Calculated properties

## tetragonal Mn2SbTe (space group No. 122)
r2SCAN meta-GGA results
net moment: 2.25 μB per atom

## monoclinic lead platinum iridium oxide Pb4PtIr3O14 (space group No. 12)
r2SCAN meta-GGA results
net moment: 0.00 μB per atom